DFT results

| crystal | symmetry | system | method | remark | ΔE_sub [eV] |
|---|---|---|---|---|---|
| RbFeS2O8 | P-3 | N_O (4-fold site), on 1 of 24 sublattice sites | HSE06 | not the ground state; doubtful: it includes the strain energy of another functional's geometry | 5.4 |